Crystal  System  Method  Remark  Core-level In 3d5/2 binding-energy shift (relative to the substrate's own line) [eV]  Initial-state part of the In 3d5/2 shift (relative to the substrate's own line) [eV]  Final-state (screening) part of the In 3d5/2 shift (relative to the substrate's own line) [eV]
bixbyite (Ia-3) In2O3 with a hydroxylated (111) face carrying bridging OH at an areal density of 3.4 nm⁻²  surface In atom (bonded to 5 O, and to N of the adsorbate; 1.6 Å below the adsorbate-free surface's top heavy atom) beside the adsorbed product of the step O-H* + SiH(NMe2)3 → O-SiH(NMe2)2* + HNMe2, areal coverage of 0.56 per square nanometer  r2SCAN ΔSCF on r2SCAN+rVV10 geometries  its lab check passed, but had no case like this; the product may have lower forms  0.26  0.27  -0.01